Within r2SCAN, a dilute Mn dopant in tetragonal YZrRu2 (P4/mmm, no. 123) is found to have a ΔH_sol(Mn) of 0.46 eV, a heat of solution of manganese at its solubility limit of 0.66 eV and a ΔV per Mn atom of 5.4 Å³.
Within r2SCAN, a dilute Mn solute in Cr2B (I4/mcm) is found to have a ΔH_sol(Mn) of -0.03 eV, a heat of solution of manganese at its solubility limit of 0.06 eV and a ΔV per Mn atom of 0.6 Å³.